Simulation summary

We ran PBEsol+D3(BJ)-ATM on the (110) surface of zinc-blende AlAs [F4̄3m] (22.3 Å film) and found that its electron affinity (EA) is 4.53 eV. In experiments on AlAs (zincblende, F-43m), the electron affinity is 3.5 eV (298 K). We ran rVV10 on a 2D slab of Bi₃SbTe₆ [Cm] (2 layers) (remark: doubtful) and found that its electron affinity (EA) is 4.53 eV. When the (100) surface of Ca4PSbO [I4mm] (4.5 Å film) is calculated with DFT (LDA), the electron affinity (EA) is 0.64 eV. When a (110)-cut slab of Si₂N₂O (about 9 Å thick, with Sb for the outermost N) is calculated with HSE06@PBE, the electron affinity (EA) is 4.14 eV.